DFT results

With r2SCAN+rVV10 + spin-orbit coupling, we obtain for a vacancy of Te beside a vacancy of Te in the same plane in free-standing monolayer 2H-MoTe2 (remark: such values missed their lab check) an E(+1/0) - E_VBM of -0.20 eV, an E_CBM - E(+1/0) of 1.24 eV, a Fermi-level position of the +1/0 charge-state transition, with the vacuum level as zero of -5.15 eV, an E(0/-1) - E_VBM of 0.57 eV, an E_CBM - E(0/-1) of 0.47 eV and a Fermi-level position of the 0/-1 charge-state transition, with the vacuum level as zero of -4.38 eV. With r2SCAN+rVV10, we obtain for a slab model of the tetragonal HfO2 (101) surface (P42/nmc, free-standing, 6 cation layers) (indexed on a 3.6 × 3.6 × 5.2 Å cell, bare, doped with 1 La for Hf and 1 interstitial H per 45 Å² cell, dopants in the middle layers) (remark: not checked against measurements; the doped film is only metastable; the k-mesh can miss a band edge) an ionization energy of the surface with the higher vacuum level of 7.14 eV, an ionisation energy on the lower-vacuum-level side of 6.93 eV, an electron affinity χ on the side with the higher vacuum level of 2.65 eV, an electron affinity E_ea of the termination with the lower vacuum energy of 2.43 eV and a theoretical energy gap (counting any surface states) of 4.5 eV. Calculations on dissociation of adsorbed BBB into B2* and B* on Si-terminated CoSi2(111) with harmonic transition-state theory on rev-vdW-DF2 (remark: this method missed its lab check on barriers; the saddle has no imaginary mode on a rigid slab; the surface itself rearranges; a lower path, on which other bonds change too, may exist) yield a 300 °C reverse rate constant per site at unit coverages, log10(k/s⁻¹) of 3.6. With rev-vdW-DF2, we obtain for splitting of CCHCHCHCHC* into co-products CHCHCHC* and CHC* on the (110) face of molybdenum (remark: not checked against measurements) a surface reaction energy ΔE, each adsorbate in its own cell of -0.89 eV. Calculations on initially clean Ge(100)-p(2×2) with buckled dimers after adsorption of 4.7 HF molecules per nm² (surface area of 1.28 nm² per cell) with r2SCAN+rVV10 (remark: a rebuilt layer, which a real surface needn't reach; from a provisional projection) yield a pre-modification mean ICOHP of the Ge-Ge back bonds that survive, at surface Ge that becomes bonded to 1 added H of -4.86 eV and an avg. ICOHP (Ge–Ge back bonds, intact), after modification, surface Ge bound to 1 added H of -5.15 eV. Calculations on an isolated pair of neutral S and In atoms (lowest electronic state found, head-on collision, by centre-of-mass energy) with scalar-relativistic ωB97M-V (remark: not checked against measurements) yield a r_min at 1 eV of 1.760 Å, a r_min at 3 eV of 1.689 Å, a r_min at 10 eV of 1.536 Å, a r_min at 30 eV of 1.320 Å, a r_min at 100 eV of 1.038 Å and a r_min at 300 eV of 0.803 Å. With r2SCAN + a Boltzmann size-effect model, we obtain for ScRu3C (space group Pm-3m) (single-crystalline, (111) top surface, I ∥ [10-1], specularity parameter p = 0 at all surfaces) (remark: not checked against measurements; its bulk resistivity comes from a calculation that missed its lab check) a 295 K resistivity of a 5 nm-thick film of 25.1 μΩ·cm, a 295 K resistivity of a 10 nm-thick film of 19.1 μΩ·cm and a 295 K resistivity of a 20 nm-thick film of 16.0 μΩ·cm. Calculations on gaseous RuH(PF3)4 (name: hydridotetrakis(trifluorophosphine)ruthenium) with binary-encounter-Bethe (BEB) theory on Hartree-Fock orbitals with an ωB97M-V threshold (remark: not checked against measurements; Hartree-Fock's electronic state may differ from DFT's) yield an electron-impact ionisation rate coefficient for Maxwellian electrons at kT = 2 eV of 2.6e-16 m³/s, an electron-impact ionisation rate coefficient for Maxwellian electrons at kT = 3 eV of 2e-15 m³/s, an electron-impact ionisation rate coefficient for Maxwellian electrons at kT = 5 eV of 1.5e-14 m³/s and an electron-impact ionisation rate coefficient for Maxwellian electrons at kT = 10 eV of 1e-13 m³/s. With scalar-relativistic r2SCAN, we obtain for the isolated neutral Na–W diatomic system (lowest-energy electronic solution found) an energy of the HOMO with the atoms 0.6 Å apart of -4.33 eV, an energy of the HOMO with the atoms 0.7 Å apart of -3.96 eV, an energy of the HOMO with the atoms 0.8 Å apart of -3.54 eV, an energy of the HOMO with the atoms 0.9 Å apart of -3.42 eV, an energy of the HOMO with the atoms 1 Å apart of -2.55 eV and an energy of the HOMO with the atoms 1.1 Å apart of -3.13 eV. With rev-vdW-DF2, we obtain for SiI2CH3 adsorbed on Si-terminated PtSi(011) (axes b < a < c) a minimum Si(ads)-Si(surf) bond distance of 2.35 Å, a r(C–H) within the adsorbate of 1.10 Å, a r(C–Si) within the adsorbate of 1.87 Å and a maximum Si-I bond length within the adsorbate of 2.50 Å. Calculations on a free-standing (112) film of 6 cation layers cut from anatase (I41/amd) TiO2 (with 1 × (O replaced by 2 Cl) on each face per 29 Å² cell) with one-shot HSE06 on r2SCAN+rVV10 orbitals and geometries (remark: this method missed its lab check; the k-mesh can miss a band edge) yield an ionisation energy from the bulk band edge (mean of both faces) of 9.51 eV. With HSE06 hybrid DFT, we obtain for Mg on Ga's site in free-standing monolayer GaS (remark: such sites, shapes and spins missed their lab check) a μ_spin, net, at charge -1 of 0.0 μB, a separation between the Mg atom and its closest neighbour, S, for q = -1 of 2.43 Å and a Bader net charge on magnesium in charge state -1 of 1.61 e.